DFT results

formula, case, functional, remark, result
reaction of adsorbed SiH4 with adsorbed F to give adsorbed SiH3 and adsorbed HF on Mo(110) pre-covered with 10.7 F atoms per nm², in-plane cell area 1.12 nm², RPBE//rev-vdW-DF2, "not checked against measurements; the layer rearranges into a higher form than its reference, and a lower one may exist; an adsorbed state may be short-lived; it may split as it lands; the layer has a lower arrangement that the search missed", Δ_rE for separately adsorbed species -0.05 eV
low-cristobalite SiO2 (101) facet terminated by single silanols at 4.9/nm², "C atom (in C12H34HfN4; bonded to 3 H and N; C-N 1.45 Å) of reacted Hf(NEtMe)4 (turned into C12H34HfN4 (with H2 from the slab, on O)), coverage = 0.61/nm2", r²SCAN on r²SCAN+rVV10 geometries, other products may be lower, "atoms-in-molecules (AIM) charge on C in the ground state 0.37 e; Q_Bader of C (final state, incl. core-hole charge) -0.76 e; increase in the adsorbate's Bader electron population with the core hole (an overestimate of the charge transfer) 0.10"
"aqueous conversion of [Sc(HO2)3(H2O)3] (distorted dodecahedral, singlet, ligand bound by 3 O and 2 OH, protonated at O and coordinated O ×2) to [Sc(HO2)3(H2O)] (pentagonal bipyramidal, singlet, ligand bound by 3 O and 3 OH, protonated at coordinated O ×3)", "balanced by liquid water; ligand, in any protonation state: peroxide", ωB97M-V/SMD//B3LYP-D4 with no outer waters, not checked against measurements, ΔG° at 25 °C -4.0 kJ/mol
gas-phase reaction Ru(MeCp)2 → Ru(cyclo[C(CH2)CHCHCHCH])(MeCp) + H, -, a collision-limit estimate on PBE0-D3(BJ) with Lindemann falloff, not checked against measurements, "log10 of the upper-bound rate coefficient in s⁻¹ (300 °C, 100 Pa N2 buffer gas) -16.9"